Calculated properties

niobium(IV) selenide (P63/mmc), two-dimensional structure, 1 monolayer by PBE+D3(BJ) -> mean nearest-neighbour distance 2.602 Å, thickness between the outermost atoms 3.374 Å, cell parameter a 3.431 Å
C2TaTi (P4/mmm), (110) facet, 6.6 Å thick film by DFT-r2SCAN -> mean nearest-neighbour distance 2.147 Å, film thickness (nucleus to nucleus) 4.513 Å, closest atom–atom distance 2.079 Å